Computed values

Fe4Si7Ge [Imm2]; WC (remark: doubtful: it includes the strain energy of another functional's geometry); energy of mixing from FeGe2 and FeSi2 in the P42/mnm structure: 7.100 meV/atom